Calculated properties

Task: estimate the r²SCAN+rVV10 result for a surface N atom (bonded to 2 H and Al, and to Hf of the adsorbate; donating an H bond to N; 0.1 Å above the adsorbate-free surface's top heavy atom) beside the adsorbed product of the step N-H* + Hf(NMe2)4 → N-Hf(NMe2)3* + HNMe2 on AlN(10-10), with one NH2 on each top Al and one H on each top N (coverage 1.08 per nm²) (remark: the product may have lower forms).
Answer: bond distance R(N–H) 1.02 angstrom, bond distance R(N–Al) 1.87 angstrom, d(N–Hf_ads) 2.40 angstrom and d(H···N) of the donated H-bond 2.26 angstrom

Q: What does r²SCAN+rVV10 give for a surface N atom (bonded to H and 3 Ga; level with the adsorbate-free surface's top heavy atom) beside reacted MeOH (split into CH3O (on Ga) and H (on N)) on bare, unpassivated (10$\bar{1}$0) GaN (coverage 1.01 per nm²) (remark: other products may be lower)?
A: The bond distance R(N–H) is 1.02 angstrom, the smallest bond length d(N–Ga) is 1.93 angstrom and the N-Ga bond length (max) is 1.96 angstrom.

Task: estimate the r²SCAN+rVV10 result for a surface N atom (bonded to H and Si, and to Hf of the adsorbate; accepting an H bond from N; 0.1 Å above the adsorbate-free surface's top heavy atom) beside the adsorbed product of the step N-Hf(NH2)2(NEtMe)* + NH3 → N-Hf(NH2)3* + HNEtMe (earlier: Hf(NEtMe)4 binds at N-H and loses NEtMe as HNEtMe, then NH3 replaces the grafted group's NEtMe with NH2, releasing HNEtMe (twice)) on β-Si$_{3}$N$_{4}$ (0001) with surface densities of 6.0 nm⁻² for NH$_{2}$ and 6.0 nm⁻² for NH (coverage 0.67 per nm²) (remark: the product may have lower forms).
Answer: bond distance R(N–H) 1.01 angstrom, bond distance R(N–Si) 1.70 angstrom, d(N–Hf_ads) 2.13 angstrom and d(H···A) of the H-bond accepted from N 2.30 angstrom

Q: What does r²SCAN+rVV10 give for an N atom (in C4H11N2, which has no bond to the surface; bonded to H and 2 C; donating an H bond to O; N-C 1.32 to 1.45 Å) of reacted N,N'-dimethylacetamidine (turned into C4H11N2 (with H from the slab, with no bond to the surface)) on α-cristobalite SiO$_{2}$(101) with 4.9 Q³ silanols/nm² (coverage 0.61 per nm²) (remark: other products may be lower)?
A: The bond distance R(N–H) is 1.01 angstrom, the d(H···O) of the donated H-bond is 2.20 angstrom and the height above the topmost non-hydrogen atom of the adsorbate-free surface is 1.3 angstrom.